Calculated properties

Q: What does r2SCAN give for the In-Rh complex formed by replacing two Cu atoms with one In and one Rh in Cu (Fm-3m, cubic) (separated by 3.55 Å, their lattice sites by 3.57 Å, 4 host atoms adjacent to both, 108-site supercell) (remark: this method missed its lab check on indium's pairs in Cu and Ag)?
A: The E_bind (> 0 attractive, < 0 repulsive) is 0.048 eV.

Q: What does binary-encounter-Bethe (BEB) theory on Hartree-Fock orbitals with an ωB97M-V threshold give for gaseous MoMeF3 (name: trifluoro(methyl)molybdenum) (remark: not checked against measurements; Hartree-Fock's electronic state may differ from DFT's)?
A: The σ_ion (total, electron impact, 70 eV) is 9.24 Å², the σ_ion (total, electron impact, 100 eV) is 9.65 Å², the σ_ion (total, electron impact, 200 eV) is 8.52 Å², the σ_ion (total, electron impact, 500 eV) is 5.47 Å² and the σ_ion (total, electron impact, 1000 eV) is 3.44 Å².

Q: What does HSE06 at r2SCAN's lattice give for an O interstitial complexed with a C substitutional on Al in alpha-Al2O3 (R-3c, rhombohedral) (charge +2, C1 symmetry, local vibrational mode: the 3rd highest of 5, shared by the defect's O and C) (remark: its lab check passed, but had no case like this)?
A: The vibrational frequency in the harmonic approximation is 1134 1/cm.

Task: estimate the r2SCAN with HSE06 band edges result for H on N's site in wurtzite InN (P63mc) (with chemical potentials relative to the elements of -0.71 eV for H and -0.2 eV for N) (remark: an unsure finite-size correction; not checked against measurements).
Answer: formation energy at the VBM for charge state +2 -0.26 eV and defect formation energy E^f for a mid-gap Fermi level 0.42 eV

Task: estimate the HSE06 result for a Co substitutional on Ga in GaN (charge -1, spin 3/2, about C3v symmetry, nucleus: N with 3 Ga at 1.91 Å and 1 Co at 2.03 Å, 2.03 Å from the atom with the most spin, mean of 4 alike).
Answer: atomic p spin population ρp (PAW sphere) 0.031 electrons

Q: What does r2SCAN+rVV10//rev-vdW-DF2 give for the reaction Ru(Me-amd)2(CO)2* → Ru(CH3NC(CH3)NCH2)(Me-amd)(CO)2* + H* on Ru(10-15) (Me-amd: N,N'-dimethylacetamidinate) (remark: the same calculation in rev-vdW-DF2 missed its lab check; DFT didn't follow the whole path)?
A: The Ea from the adsorbed reactant is 0.82 eV and the transition-state energy relative to the gas-phase reactant is -5.62 eV.

Task: estimate the PBE0-D3(BJ)//ωB97X-D3(BJ) result for the gas-phase reaction MoOF4 + cyclo[NHSiH2NHSiH2] → MoO(cyclo[NSiH2NHSiH2])F3 + HF (second reactant: a molecular model of a silazane ring of two Si; surface modeled: silicon nitride) (remark: not checked against measurements; a structure keeps a stray imaginary mode).
Answer: H(products) − H(reactants) at 298 K 11.8 kJ/mol

Task: estimate the RPBE//r2SCAN+rVV10 result for the removal of one surface atom as C(g) on bare diamond(100), with symmetric dimers (2×1) (1.01 nm^2 surface supercell) (remark: not checked against measurements; an upper bound; its electronic state is in doubt; r2SCAN+rVV10's magnetism here may be an artefact).
Answer: removal energy at the easiest site found, with any ligands taken from the surface 9.75 eV

Task: estimate the transition-state theory on r2SCAN+rVV10 result for HfCl4 adsorbed on a full inhibitor layer of aniline (bound by aniline + OH* → C6H6N* + H2O; 2.3 per nm²), less one molecule per cell, on monoclinic ZrO2(-111), hydroxylated (4.5 bridging OH per nm²) (simulation cell cross-section 1.33 nm²) (remark: not checked against measurements; with estimated vibrations).
Answer: Arrhenius activation energy of molecular desorption at 250 °C 2.79 eV, log10 of the pre-exponential for desorption of the adsorbed molecule without reaction, in s⁻¹, at 250 °C 17.3, decadic logarithm of the molecular desorption rate constant in s⁻¹ at 150 °C -16.0, decadic logarithm of the molecular desorption rate constant in s⁻¹ at 250 °C -9.6 and decadic logarithm of the molecular desorption rate constant in s⁻¹ at 350 °C -5.3

Task: estimate the r2SCAN result for an In atom (bonded to 6 O; 3.95 Å from the defect) at an O vacancy holding one H (charge -1; as H on metal; the missing O was bonded to 2 Ga and 1 Zn; nearest metals Zn at 1.6 Å, Ga at 1.8 Å, Ga at 1.9 Å, Zn at 3.2 Å and In at 3.3 Å) in amorphous InGaZnO4 (remark: such values missed their lab check, which had only other elements; a learned potential made the glass; it may ionize in a larger cell; metals trap two of the electrons, and in HSE06 such forms are almost never as stable as charge +1).
Answer: nuclear quadrupole interaction constant C_Q(¹¹⁵In) -215 MHz and electric field gradient asymmetry parameter 0.46

Q: What does PBEsol give for Sr-doped anatase TiO2 with 2 Sr substituting for Ti and 2 oxygen vacancies per 8 formula units (most favorable arrangement found, no external stress) (remark: the same calculation in r2SCAN+rVV10 missed its lab check; the rutile cell is probably only metastable; the rutile cell is partly reconstructed; functionals give different forms of the rutile cell; the anatase cell is probably only metastable; the anatase cell is partly reconstructed; these methods wrongly put other TiO2 phases below rutile)?
A: The relative energy (rutile = 0) is -100.9 meV per formula unit.

Q: What does r2SCAN give for a freestanding 0.73-nm-thick (110)-oriented thin film of Ag (Fm-3m, cubic) (d = 5 ML, current parallel to [001], T = 300 K) (remark: not checked against measurements)?
A: The ballistic conductance per width G/W at -0.2 eV relative to the Fermi level is 7.15 G₀/nm, the ballistic conductance per width G/W at -0.1 eV relative to the Fermi level is 7.32 G₀/nm, the ballistic conductance per width G/W at +0.1 eV relative to the Fermi level is 7.64 G₀/nm and the ballistic conductance per width G/W at +0.2 eV relative to the Fermi level is 7.79 G₀/nm.